MgC<sub>2</sub> (magnesium acetylide) [P4<sub>2</sub>/mnm, #136], (110)-oriented surface, 5.5 Å thick layer | DFT-HSE06 | calculated band gap 4.5 eV
Sr2MgBi2 [Cmc21] | r2SCAN+D3(BJ)-ATM | calculated band gap 1.0 eV